Task: estimate the HSE06 result for IrTeI [P21/m].
Answer: calculated energy band gap 1.4 eV

Q: What does r2SCAN give for CaCuH₄Rb [P2₁/m, no. 11]?
A: The electron effective mass at 8° from c* is 0.61 mₑ, the electron effective mass along b is 0.66 mₑ and the effective mass m_n* for electrons 8° away from the a axis is 0.74 mₑ.

Q: What does r2SCAN give for La2NiSi3 [P6/mmm]?
A: The interband ε_2 at 3 eV is 13 and the interband ε_2 at 5 eV is 9.3.

Q: What does r2SCAN give for Au₄InZn₃ [Pmma, no. 51]?
A: The ε_1 at 633 nm is -20 and the imaginary relative permittivity (2nk) at 633 nm is 22.

Q: What does r2SCAN give for O₈P₂PdSr [P-3, no. 147]?
A: The m_e* is 19.00 mₑ.

Q: What does r2SCAN+rVV10 give for DyN₃O₉ [P2₁/c, no. 14]?
A: The average Dy Bader charge is 2.30 e, the average N Bader charge is 0.90 e and the average O Bader charge is -0.56 e.

Task: estimate the r2SCAN+rVV10 result for CsFePuS₃ [P2₁/m, no. 11].
Answer: closest Fe–S contact distance 2.29 Å, closest Pu–S contact distance 2.75 Å and closest Cs–S contact distance 3.49 Å

Q: What does r2SCAN give for tungsten diboride (WB₂) [R-3m, no. 166]?
A: The reflectivity at 450 nm is 46 %, the reflectivity at 550 nm is 45 %, the reflectivity at 633 nm is 50 % and the reflectivity at 650 nm is 52 %.